First-principles data

Within DFT-PBEsol, AlBN$_{2}$ [P3m1] (-0.8% (0001) biaxial strain) (remark: without LO-TO splitting) is found to have a top optical phonon of 1022 cm⁻¹.
Ti$_{2}$BiLuO$_{6}$ [P4/mmm] was studied in MACE-MPA-0 (machine-learned potential) (remark: without LO-TO splitting), where its top optical phonon equals 640 cm⁻¹.
Within DFT-PBEsol, D022-Ga$_{3}$Ti [I4/mmm] (remark: without LO-TO splitting) is found to have a top optical phonon of 277 cm⁻¹.
Within GFN1-xTB (tight binding), Ga4P3N [Amm2] (remark: without LO-TO splitting) is found to have a top optical phonon of 366 cm⁻¹.